Calculated properties

We ran LAK on r²SCAN geometries on an O atom (bonded to 2 Ga and 1 Zn; 3.03 Å from the defect) at an O vacancy (charge 0; the missing O was bonded to 2 Ga and 2 Zn; nearest metals Zn at 1.6 Å, Zn at 1.6 Å, Ga at 1.9 Å, Ga at 2.5 Å and Ga at 3.5 Å) in amorphous Ga-Zn oxide (Ga:Zn = 2:1) (remark: such values missed their lab check; a learned potential made the glass) and found that its NQCC C_Q for ¹⁷O is 4.79 MHz.

When a pristine Al-O bond near the interface of non-crystalline Al2O3 on SnO(001) (0.4 Å into the amorphous Al2O3 from interface 1, total charge 0, reaction: Al-O + H2 → Al-H + H-O) is calculated with r²SCAN+rVV10 + harmonic transition-state theory (remark: one path at one site in one model; an end point may not be fully relaxed; may include a change elsewhere in the stack; the products have a lower arrangement; only H's modes are counted, with one too many at the saddle; no tunnelling; not checked against measurements), the deuterium kinetic isotope effect (kH/kD) for the backward reaction at 125 °C is 1.5 and the deuterium kinetic isotope effect (kH/kD) for the backward reaction at 400 °C is 1.2.